Calculated properties

According to DFT-PBEsol, BrCsHI (Pm) has a Voigt–Reuss–Hill shear modulus of 3.96 GPa, a Hill Young's modulus EH of 10.11 GPa, a VRH Poisson's ratio of 0.277, a polycrystalline longitudinal elastic wave velocity vl of 1.927 km s⁻¹ and a S-wave velocity of the polycrystalline material of 1.070 km s⁻¹. According to rev-vdW-DF2, ordered PbGe₀.₂₅Sn₀.₇₅ (P-43m) (remark: without LO-TO splitting) has a maximum zone-center phonon frequency (no LO-TO splitting) of 157 cm-1. At the PET-OMat-S (machine-learned potential) level, Al₃RhRu₂ (P4/mmm) shows a volume per atom of 13.5 Å³ per atom. At the AM05 level, anti-CdCl2-type CY₂ (remark: doubtful: it includes the strain energy of another functional's geometry) shows a formation energy from the elements of -0.29 eV per atom.